Simulation summary

Mg2MnCl6, neutral antisite magnesium on the chlorine sublattice (next to 2 Mg and 1 Mn) in a sheet, 27-atom host supercell / vdW-DF / total magnetization of the cell: 14 Bohr magnetons / largest local spin magnetic moment μ_spin: 4.586 Bohr magnetons
BaSi4O9 (P-6c2, No. 188), tungsten replacing silicon (4-fold site), 1/8 substitution / DFT (r2SCAN) / total magnetization of the cell: 2 Bohr magnetons / largest local spin magnetic moment μ_spin: 0.955 Bohr magnetons
K3B6O10Cl (R3m, No. 160), neutral boron monovacancy (4-fold site), 60-atom host supercell / DFT-PBEsol / total magnetization of the cell: 3 Bohr magnetons / largest local spin magnetic moment μ_spin: 0.438 Bohr magnetons
LaSc3O6 (R3), neutral Sc vacancy (site 1 of 3), 40-atom cell / DFT (r2SCAN) / total magnetization of the cell: 3 Bohr magnetons / largest local spin magnetic moment μ_spin: 0.589 Bohr magnetons
chalcopyrite CdGeP2, niobium replacing germanium, 1/8 substitution / DFT-PBEsol / total magnetization of the cell: 1 Bohr magnetons / largest local spin magnetic moment μ_spin: 0.462 Bohr magnetons
MgP2H10O10 (P-1), Ge substituting for P, 1 in 4 / rVV10 / total magnetization of the cell: 1 Bohr magnetons / largest local spin magnetic moment μ_spin: 0.101 Bohr magnetons
Mg3Zn4S2Se5 (R3m), neutral Mg vacancy (next to 3 S and 1 Se), 42-atom cell / DFT (LDA) / total magnetization of the cell: 0.000 Bohr magnetons / largest local spin magnetic moment μ_spin: 0.000 Bohr magnetons
CuSiO3 (Pmma, No. 51), tin replacing silicon, 25% Sn substitution / rSCAN (remark: not the ground state) / total magnetization of the cell: 4 Bohr magnetons / largest local spin magnetic moment μ_spin: 0.683 Bohr magnetons
BaN6 (P2_1/m, No. 11), germanium replacing nitrogen (site 5 of 6), 1/48 substitution / DFT (r2SCAN) / total magnetization of the cell: 1 Bohr magnetons / largest local spin magnetic moment μ_spin: 0.568 Bohr magnetons
ScZnRhO4 (Imma), Ru substituting for Rh, 1 in 4 / DFT-PBEsol / total magnetization of the cell: 1 Bohr magnetons / largest local spin magnetic moment μ_spin: 0.581 Bohr magnetons
TiO2-II (Pbcn, No. 60), hydrogen replacing oxygen, 1/32 substitution / DFT-PBEsol / total magnetization of the cell: 0.975 Bohr magnetons / largest local spin magnetic moment μ_spin: 0.082 Bohr magnetons
sinoite (Si2N2O), vanadium replacing silicon, 1/16 substitution / DFT-PBEsol / total magnetization of the cell: 1 Bohr magnetons / largest local spin magnetic moment μ_spin: 0.741 Bohr magnetons
K3Ta2BiO9 (P-3m1), Hf substituting for Ta, 1 in 4 / DD-RSH-CAM (remark: doubtful) / total magnetization of the cell: 1 Bohr magnetons
MgTl2ZnF6 (Fm-3m, No. 225), gold replacing zinc, 1/4 substitution / DFT-PBEsol / total magnetization of the cell: 1 Bohr magnetons / largest local spin magnetic moment μ_spin: 0.631 Bohr magnetons
famatinite-type InGa3P4 (I-42m), neutral P-on-Ga antisite (site 1 of 2), 32-atom cell / optPBE-vdW (remark: doubtful) / total magnetization of the cell: 0.219 Bohr magnetons / largest local spin magnetic moment μ_spin: 0.027 Bohr magnetons
SrCrF4 (I4/mcm, No. 140), oxygen replacing fluorine, 1/16 substitution / TASK / total magnetization of the cell: 15 Bohr magnetons / largest local spin magnetic moment μ_spin: 3.863 Bohr magnetons
cation-ordered rocksalt Li3NbO4, scandium replacing niobium, 1/4 substitution / LAK / total magnetization of the cell: 2 Bohr magnetons / largest local spin magnetic moment μ_spin: 0.507 Bohr magnetons
h-YInO3, cadmium replacing yttrium (site 2 of 2), 1/6 substitution / DFT (LDA) / total magnetization of the cell: 0.999 Bohr magnetons / largest local spin magnetic moment μ_spin: 0.134 Bohr magnetons
Sr2AlNbO6 (Fm-3m, No. 225), arsenic replacing oxygen, 1/24 substitution / DD-RSH-CAM / total magnetization of the cell: 1 Bohr magnetons
Ac2FeN3 (Immm, No. 71), ruthenium replacing iron, 1/6 substitution / DFT-PBEsol (remark: doubtful: the cell isn't fully relaxed) / total magnetization of the cell: 2.123 Bohr magnetons / largest local spin magnetic moment μ_spin: 2.033 Bohr magnetons
Sc2PbZrO6 (R3, No. 146), neutral scandium monovacancy (site 2 of 2), 70-atom host supercell / DFT (r2SCAN) (remark: doubtful: the cell isn't fully relaxed) / total magnetization of the cell: 1 Bohr magnetons / largest local spin magnetic moment μ_spin: 0.209 Bohr magnetons
ZrSHCl (R3m, No. 160), neutral zirconium monovacancy, 28-atom host supercell / rev-vdW-DF2 (remark: doubtful) / total magnetization of the cell: 0.211 Bohr magnetons / largest local spin magnetic moment μ_spin: 0.025 Bohr magnetons
CsUTiTe5 (Pmma, No. 51), neutral tellurium monovacancy (4-fold site), 32-atom host supercell / hybrid DFT (HSE06) / total magnetization of the cell: 9.995 Bohr magnetons / largest local spin magnetic moment μ_spin: 2.232 Bohr magnetons
S4O15I2 (P1, No. 1), selenium replacing iodine (site 1 of 2), 25% Se substitution / TASK / total magnetization of the cell: 0.999 Bohr magnetons